Crystal	Space group	Method	Volume [Å³/atom]
rhombohedral AlSc2Y2N5	R3m, #160	r2SCAN	12.0
orthorhombic Al2InAs3	Imm2, #44	GFN1-xTB (tight binding)	22.8